GFN1-xTB (tight binding) gives InAl2PAs2 (I-4m2, No. 119) (under biaxial strain of +1.5% in the (001) plane, other dimensions fixed) a strain energy Es of 4.412 meV per atom and an avg. in-plane stress (+ = tension) of 1.953 GPa.
DFT (PBE) gives NaCl-type barium selenide (+1% biaxial strain parallel to (001)) a strain energy Es of 1.977 meV per atom and an avg. in-plane stress (+ = tension) of 0.815 GPa.
PET-OMat-S (machine-learned potential) gives Mo (Im-3m) (+0.8% biaxial strain in the (001) plane) a strain energy Es of 2.975 meV per atom and an avg. in-plane stress (+ = tension) of 3.730 GPa.
PET-MAD-S 1.6 (machine-learned potential) predicts that BeTe (F-43m) (+2.4% biaxial strain in the (110) plane) has a strain energy Es of 10.02 meV per atom and an avg. in-plane stress (+ = tension) of 2.851 GPa.
DFT (LDA) gives ordered Sc0.5In0.5N (P-4m2, No. 115) (+2% biaxial strain parallel to (001)) a strain energy Es of 4.508 meV per atom and an avg. in-plane stress (+ = tension) of 2.427 GPa.
RPBE predicts that HfPtSi (F-43m, No. 216) (+1.5% biaxial strain parallel to (111)) has a strain energy Es of 7.316 meV per atom and an avg. in-plane stress (+ = tension) of 4.009 GPa.
MACE-MPA-0+D3(BJ) (machine-learned potential) predicts that potassium auride oxide (Pm-3m, No. 221) (under biaxial strain of -1.5% in the (001) plane, other dimensions fixed) has a strain energy Es of 2.549 meV per atom and an avg. in-plane stress (+ = tension) of -1.028 GPa.
MACE-MPA-0 (machine-learned potential) predicts that hcp zinc (P6_3/mmc, No. 194) (uniaxial [11-20] strain of +1.2%) has a strain energy Es of 0.516 meV per atom and a uniaxial stress σ (positive in tension) of 0.864 GPa.
EAM (force field) predicts that L12 TaCo3 (uniaxial [001] strain of +1%) has a strain energy Es of 0.530 meV per atom and a uniaxial stress σ (positive in tension) of 1.381 GPa.
PW91 predicts that calcite CaCO3 (R-3c) (-0.8% biaxial strain in the (0001) plane) has a strain energy Es of 0.670 meV per atom and an avg. in-plane stress (+ = tension) of -1.077 GPa.
Tersoff (force field) predicts that zinc blende ZnO (-1% biaxial strain parallel to (111)) has a strain energy Es of 1.645 meV per atom and an avg. in-plane stress (+ = tension) of -2.258 GPa.
DFT (PBE) predicts that rock salt magnesium sulphide (+3% strain along [110], no Poisson relaxation) has a strain energy Es of 6.736 meV per atom and a uniaxial stress σ (positive in tension) of 3.955 GPa.
DFT (r2SCAN) predicts that cubic BAs (F-43m) (+2.4% uniaxial strain along [001]) has a strain energy Es of 6.284 meV per atom and a uniaxial stress σ (positive in tension) of 6.384 GPa.
DFT (PBEsol) gives AlBNAs (R3m, No. 160) (+2.4% biaxial strain parallel to (10-10)) a strain energy Es of 15.25 meV per atom and an avg. in-plane stress (+ = tension) of 7.939 GPa.
Stillinger-Weber (force field) gives gallium(III) nitride (+1.6% biaxial strain parallel to (11-20)) a strain energy Es of 7.027 meV per atom and an avg. in-plane stress (+ = tension) of 6.052 GPa.
DFT (PBEsol) predicts that tetragonal SrC2 (I4/mmm) (+1% uniaxial strain along [110]) has a strain energy Es of 0.439 meV per atom and a uniaxial stress σ (positive in tension) of 0.921 GPa.
DFT (PBE) gives tetragonal silicon disulfide (I-42d, No. 122) (-4.5% biaxial strain parallel to (001)) a strain energy Es of 7.673 meV per atom and an avg. in-plane stress (+ = tension) of -1.108 GPa.
WC gives magnesium germanium nitride (P3m1, No. 156) (+0.8% biaxial strain parallel to (0001)) a strain energy Es of 1.242 meV per atom and an avg. in-plane stress (+ = tension) of 2.443 GPa.
CHGNet 0.3.0 (machine-learned potential) gives fluorite-type AuGa2 (uniaxial [001] strain of +1.5%) a strain energy Es of 0.193 meV per atom and a uniaxial stress σ (positive in tension) of 0.125 GPa.
MACE-MPA-0 (machine-learned potential) gives rock-salt TaC (Fm-3m) (+3.6% uniaxial strain along [001], other dimensions held) a strain energy Es of 29.55 meV per atom and a uniaxial stress σ (positive in tension) of 22.12 GPa.
GFN1-xTB (tight binding) gives graphite (carbon) (P6_3/mmc, No. 194) (under biaxial strain of +2.4% in the (0001) plane, other dimensions fixed) a strain energy Es of 43.03 meV per atom and an avg. in-plane stress (+ = tension) of 31.67 GPa.
PET-OMAD-S+D3(BJ) (machine-learned potential) predicts that beta-H2CdO2 (-1% biaxial strain parallel to (0001)) has a strain energy Es of 0.837 meV per atom and an avg. in-plane stress (+ = tension) of -1.433 GPa.
rev-vdW-DF2 predicts that boron nitride (P-6m2, No. 187) (-1.5% biaxial strain parallel to (0001)) has a strain energy Es of 14.22 meV per atom and an avg. in-plane stress (+ = tension) of -17.48 GPa.
MACE-MPA-0 (machine-learned potential) gives BeZnSeTe (R3m, No. 160) (uniaxial [0001] strain of +3%) a strain energy Es of 7.110 meV per atom and a uniaxial stress σ (positive in tension) of 3.229 GPa.
SevenNet-l3i5 (machine-learned potential) gives ceria (cerium dioxide) (-0.75% biaxial strain parallel to (001)) a strain energy Es of 1.722 meV per atom and an avg. in-plane stress (+ = tension) of -2.727 GPa.
SevenNet-l3i5+D3(BJ) (machine-learned potential) predicts that zinc silicon nitride (R3m, No. 160) (-1.5% biaxial strain parallel to (0001)) has a strain energy Es of 6.085 meV per atom and an avg. in-plane stress (+ = tension) of -6.290 GPa.
DFT (PBEsol) gives silicon carbide (P3m1, No. 156) (under biaxial strain of +1.5% in the (0001) plane, other dimensions fixed) a strain energy Es of 7.957 meV per atom and an avg. in-plane stress (+ = tension) of 7.950 GPa.
Vashishta (force field) gives zinc-blende InP (F-43m) (-0.75% uniaxial strain along [001]) a strain energy Es of 0.269 meV per atom and a uniaxial stress σ (positive in tension) of -0.451 GPa.
PET-OMat-S+D3(BJ) (machine-learned potential) predicts that rock salt barium sulphide (Fm-3m, No. 225) (+0.75% biaxial strain parallel to (111)) has a strain energy Es of 0.775 meV per atom and an avg. in-plane stress (+ = tension) of 0.497 GPa.
PBE+D3(BJ) predicts that rhombohedral perovskite LAO (+1% biaxial strain parallel to (0001)) has a strain energy Es of 2.875 meV per atom and an avg. in-plane stress (+ = tension) of 4.149 GPa.
Stillinger-Weber (force field) predicts that cadmoselite (cadmium selenide) (-1% biaxial strain parallel to (0001)) has a strain energy Es of 2.010 meV per atom and an avg. in-plane stress (+ = tension) of -1.174 GPa.
DFT (PBE) gives B2AsSb (P-4m2, No. 115) (+2.4% biaxial strain parallel to (001)) a strain energy Es of 13.21 meV per atom and an avg. in-plane stress (+ = tension) of 5.226 GPa.